Simulation summary

DFT (r2SCAN) gives InSbO3 (space group R3m) a volume of 15.8 Å³/atom.
r2SCAN+rVV10 gives GaSe$_2$ (space group P1) a m*$_{DOS}$,h of 8.8 m₀, an effective density of states in the valence band at 300 K of 6.5e+20 per cm³ and a ΔE(VB1–VB2) of 0.32 eV.